{"compound": "C2 Hf1 Mg2 V3", "space_group": "No. 156", "method": "DFT-LDA", "calculated band-gap energy [eV]": 0.00}
{"compound": "B1 Ga2 N3", "space_group": "No. 44", "system": "at a pressure of 7.5 GPa", "method": "GW (G0W0 from HSE06)", "calculated band-gap energy [eV]": 4.54}
{"compound": "In5Zn", "space_group": "Pmma", "method": "HSE06 hybrid DFT", "calculated band-gap energy [eV]": 0.00}
{"compound": "Rh3Co4Ru", "space_group": "Cm", "method": "HSEsol", "calculated band-gap energy [eV]": 0.00}
{"compound": "Al8 As1 N2 P3 Sb2", "space_group": "No. 5", "method": "r2SCANh", "calculated band-gap energy [eV]": 1.61}
{"compound": "Cd1 S1 Se1 Sn1", "space_group": "No. 25", "system": "at a pressure of 4 GPa", "method": "DFT-LDA", "calculated band-gap energy [eV]": 0.00}
{"compound": "O3 Sn1 Sr1", "space_group": "No. 74", "system": "uniaxial [010] strain of +2.4%", "method": "DD-PBE0", "calculated band-gap energy [eV]": 3.81, "measured": "unstrained O3 Sn1 Sr1 (perovskite, Pnma): optical gap = 4.06 eV"}
{"compound": "Pb2Cd4Se3Te3", "space_group": "Cm", "system": "at 1.5 GPa", "method": "B3PW91", "calculated band-gap energy [eV]": 1.84}
{"compound": "Mo3Se4Te2", "space_group": "P3m1", "system": "at 4 GPa", "method": "GW (G0W0 from r2SCAN)", "calculated band-gap energy [eV]": 0.97}
{"compound": "LaCr2SiGeC", "space_group": "P4mm", "method": "HISS", "calculated band-gap energy [eV]": 0.00}
{"compound": "Co2NiIn", "space_group": "P4/mmm", "method": "HSE06 hybrid DFT", "calculated band-gap energy [eV]": 0.00}
{"compound": "TaVIr2", "space_group": "P4/mmm", "system": "P4/mmm order with 0% unlike pairs", "method": "PBEsol+DMFT", "calculated band-gap energy [eV]": 0.00}
{"compound": "Al1 Sb1 Si1", "space_group": "No. 156", "method": "SCAN", "calculated band-gap energy [eV]": 0.33}
{"compound": "Ga5 Pt1 Ru4", "space_group": "No. 123", "method": "SG4", "calculated band-gap energy [eV]": 0.00}
{"compound": "BeCu4S5", "space_group": "R3m", "system": "-1% biaxial strain in the (11-20) plane", "method": "r2SCAN meta-GGA", "calculated band-gap energy [eV]": 0.00}
{"compound": "ordered CrSb0.25P1.75", "space_group": "No. 1", "method": "vdW-DF", "calculated band-gap energy [eV]": 0.00}
{"compound": "CuIn3Sb2Se2", "space_group": "P-4m2", "method": "PBE0", "remark": "doubtful: the run may have ended in a false, metastable or unconverged electronic or spin state", "calculated band-gap energy [eV]": 0.00}
{"compound": "Li3NbSeTe3", "space_group": "R3m", "method": "HSE06 hybrid DFT", "calculated band-gap energy [eV]": 2.32}
{"compound": "Ru4 Si6 Y1", "space_group": "No. 121", "system": "uniaxial [110] strain of -1.5%", "method": "AM05", "calculated band-gap energy [eV]": 0.00}
{"compound": "Al1 Cu2 Rh2 Ti3", "space_group": "No. 25", "system": "(001) in-plane biaxial strain of +0.8%", "method": "DFT-LDA", "calculated band-gap energy [eV]": 0.00}
{"compound": "ordered Mg0.5Zn0.25Hg0.25Se", "space_group": "No. 8", "system": "uniaxial [100] strain of -2%", "method": "vdW-DF", "calculated band-gap energy [eV]": 1.38}
{"compound": "Ag3 Br1 I2", "space_group": "No. 44", "method": "HSE06 hybrid DFT", "calculated band-gap energy [eV]": 2.39}
{"compound": "Au1 Cu1 Mg3 Y2", "space_group": "No. 38", "method": "HSE12s", "calculated band-gap energy [eV]": 0.00}
{"compound": "ordered Sn0.5Ge0.5S0.5Se1.5", "space_group": "No. 156", "system": "+2.4% equibiaxial strain in (0001), other strain components zero", "method": "rev-vdW-DF2", "calculated band-gap energy [eV]": 0.00}
{"compound": "Fe2Cu4SeS3", "space_group": "Cm", "system": "on the lattice of Fe2Pd4SeS3", "method": "HSE06 hybrid DFT", "remark": "doubtful: the run may have ended in a false, metastable or unconverged electronic or spin state", "calculated band-gap energy [eV]": 0.00}
{"compound": "Ni1 O6 Sr2 U1", "space_group": "No. 225", "method": "PBEsol+U", "calculated band-gap energy [eV]": 2.53}
{"compound": "Bi1 Ge1 Sc1 Te4", "system": "sheet, strained +0.75% along both in-plane axes", "method": "HSE06 hybrid DFT", "calculated band-gap energy [eV]": 1.23}
{"compound": "Cd1 Pb1 Se2", "space_group": "No. 186", "system": "-4.5% uniaxial deformation along [11-20], cell otherwise fixed", "method": "DFT (PBEsol)", "calculated band-gap energy [eV]": 0.76}
{"compound": "La1 O3 Ti1", "space_group": "No. 194", "method": "HSE06 hybrid DFT", "calculated band-gap energy [eV]": 0.00, "measured": "La1 O3 Ti1 (perovskite): band gap = 0.2 eV (Mott insulator)"}
{"compound": "Nb4 Pd1 Pt5", "space_group": "No. 123", "method": "HSE06 hybrid DFT", "calculated band-gap energy [eV]": 0.00}
{"compound": "gamma′-TiCo3", "system": "uniaxial [111] strain of -1.5%", "method": "DFT (PBEsol)", "calculated band-gap energy [eV]": 0.00}
{"compound": "ordered Cs0.25Rb0.25K0.5SrBi", "space_group": "No. 107", "system": "(001) in-plane biaxial strain of +1.6%", "method": "DD-PBE0", "calculated band-gap energy [eV]": 1.10}